Computed values

YCo2Zn (11-20) (space group R3m, #160), 6.0 Å film by DFT (r2SCAN) → work function Φ 3.97 eV
DyNiIn2 (001) (space group Cmcm, #63), 3.7 Å film by DFT (PBEsol) → work function Φ 3.96 eV
Pt4Ni3Ga (100) (space group I4/mmm, #139), 5.8 Å film by DFT (r2SCAN) (remark: doubtful) → work function Φ 5.09 eV
ZrNbMn4 (10-10) (space group P-3m1, #164), 8.3 Å film by DFT (PBEsol) (remark: doubtful) → work function Φ 3.86 eV